monoclinic TlTe in C2/c, no. 15, In-on-Tl substitution (InTl), sublattice concentration 1/16 / PET-OMat-S (machine-learned potential) / substitution energy E_sub: 0.17 eV
chalcopyrite InCuSe2, Hf-on-In substitution (HfIn), sublattice concentration 1/8 / r2SCAN / substitution energy E_sub: -0.32 eV